Calculated properties

Calculations on the etch step (*O)3Ti(OH) + HCl(g) → (*O)3TiCl + H2O(g) (HCl replacing OH; Ti in place of the reacting Si atom) on α-cristobalite SiO2(101) with 4.9 single silanols per nm² (1.63 nm² cell) with r2SCAN+rVV10 (remark: not checked against measurements) yield a reactant adsorption energy (negative if bound) of -0.42 eV, an overall reaction energy (isolated reactants to isolated products) of -0.25 eV, an energy of the adsorbed products relative to the separated reactants of -0.88 eV and an energy required to desorb the volatile reaction product of 0.63 eV. With HSE06-D3(BJ)//r2SCAN+rVV10 with a ωB97M-V cluster correction, we obtain for the etch step (*Si)GeH(OH)2 + HCl(g) → *SiH + GeHCl(OH)2(g) (HCl breaking the last Ge-Si back bond) on Si(111) surface with each topmost Si atom bonded to one H atom (1.15 nm² cell) (remark: not checked against measurements) a reactant adsorption energy (negative if bound) of -0.32 eV, an overall reaction energy (isolated reactants to isolated products) of -0.25 eV, an energy of the adsorbed products relative to the separated reactants of -0.53 eV and an energy required to desorb the volatile reaction product of 0.28 eV.